Calculated properties

| Crystal | Symmetry | Case | Functional | Remark | Result |
|---|---|---|---|---|---|
| trigonal Pd2Al3 (0001) | P-3m1, trigonal | D513 structure, 15.5 Å slab, relaxed in the 1×1 cell, cut between atomic planes 1.50 Å apart, with Al outermost on both sides, for the Al atom 1.63 Å below the outermost atom | DFT-r2SCAN | - | outward displacement from the bulk site 0.10 Å; lateral displacement from the bulk site 0.00 Å; Bader charge 1.72 e; shortest Al-Pd distance 2.551 Å |
| MoSi2 | - | [3-31] step on the (110) surface, C11b structure, unreconstructed, one layer high, from the vicinal (2 1 -3) surface with terraces 3.4 Å wide, for the Mo atom with 6 neighbours within 3.13 Å | DFT-PBEsol | - | outward displacement from the bulk site (normal to the vicinal surface) -0.12 Å; mean change in its bond lengths from the bulk -3.2 %; centre of its occupied d states (relative to the Fermi level) -2.19 eV |
| rhombohedral Al2O3 (11-20) | R-3c, rhombohedral | corundum structure, 16.6 Å thick slab, O-terminated on both sides, relaxed (1×1) surface cell, cleaved between atomic planes 0.54 Å apart, Al atom 0.89 Å below the topmost atom | DFT-r2SCAN | - | outward displacement from the bulk site 0.03 Å; lateral displacement from the bulk site 0.20 Å; Bader charge 2.49 e; shortest Al-O distance 1.725 Å |
| cubic RuAl (111) | Pm-3m, cubic | relaxed 1×1 slab with Ru and Al terminations, thickness 15.5 Å, interlayer spacing at the cut 0.86 Å, Ru-terminated side, Al at a depth of 0.73 Å from the outermost atom | DFT-r2SCAN | r2SCAN probably overstates the clean faces' magnetism | outward displacement from the bulk site -0.04 Å; lateral displacement from the bulk site 0.00 Å; Bader charge 1.79 e; shortest Al-Ru distance 2.531 Å; atomic magnetic moment 0.03 μB |
| cubic NiSi2 (111) | Fm-3m, cubic | fluorite-type structure, 15.5 Å slab, relaxed in the 1×1 cell, cut between atomic planes 1.55 Å apart, with Si outermost on both sides, for the Si atom 1.42 Å below the outermost atom | DFT-r2SCAN | - | outward displacement from the bulk site 0.04 Å; lateral displacement from the bulk site 0.00 Å; Bader charge 0.52 e; shortest Si-Ni distance 2.308 Å |
| CoSi2 | - | open ledge with line direction [11-2] on the (111)-oriented surface, fluorite structure, unreconstructed, terrace ending in a whole Si-Co-Si layer, one layer high, from the vicinal (132) surface with terraces 7.5 Å wide, second lowest-energy edge termination in PBEsol at midway chemical potentials, whose least coordinated atom is Si with 5 neighbours, stoichiometric, for the Si atom with 8 neighbours within 2.76 Å | DFT-PBEsol | - | outward displacement from the bulk site (normal to the vicinal surface) 0.10 Å; mean change in its bond lengths from the bulk 1.0 % |
| tetragonal TiAl3 (110) | I4/mmm, tetragonal | D022 structure, 16.2 Å slab, relaxed in the 1×1 cell, cut between atomic planes 1.35 Å apart, with Al outermost on one side and Ti and Al on the other, on the side cut with Ti and Al outermost, for the Ti atom 1.32 Å below the outermost atom | DFT-r2SCAN | may depend on the slab's thickness; r2SCAN probably overstates the clean faces' magnetism | outward displacement from the bulk site -1.56 Å; lateral displacement from the bulk site 1.80 Å; Bader charge 0.92 e; shortest Ti-Al distance 2.729 Å |
| hexagonal C (10-10) | P63/mmc, hexagonal | graphitic structure, 17.0 Å slab, relaxed in the 1×1 cell, a cut that shares one atomic plane's atoms between the two sides, for the outermost C atom | r2SCAN+rVV10 | may depend on the slab's thickness; r2SCAN probably overstates the clean faces' magnetism | outward displacement from the bulk site -0.93 Å; lateral displacement from the bulk site 1.62 Å; Bader charge -0.02 e; shortest C-C distance 1.426 Å |